First-principles data

rSCAN gives ordered Ti3Al0.25In0.75N in Im-3m a near-Fermi-level density of states (DOS, window half-width ≈ 0.4 eV) of 0.988 states/eV per atom.
optB88-vdW predicts that ordered W0.5Mo0.5Si2 in P4/mmm has a near-Fermi-level density of states (DOS, window half-width ≈ 0.4 eV) of 0.137 states/eV per atom.
DFT (PBE) predicts that TaN (tantalum nitride) in P-62m has a near-Fermi-level density of states (DOS, window half-width ≈ 0.4 eV) of 0.114 states/eV per atom.
PBE+rVV10L gives the neutral oxygen interstitial in osbornite (titanium nitride) (32-atom supercell) (remark: doubtful: the k-mesh, or the interpolation on it, may be too coarse) a near-Fermi-level density of states (DOS, window half-width ≈ 0.4 eV) of 0.415 states/eV per atom.